Simulation summary

1. KInCl$_3$ (R3), +0.5% biaxial strain in the (0001) plane: HSE06 calculated minimum direct band gap 3.391 eV
2. TaNi (P4/mmm): WC C13 196.0 GPa, C33 346.1 GPa, C44 124.4 GPa, Voigt-Reuss-Hill Poisson ratio ν$_{VRH}$ 0.368, longitudinal wave speed c$_L$ in a polycrystal 4.843 km/s, aggregate shear-wave velocity V$_S$ 2.212 km/s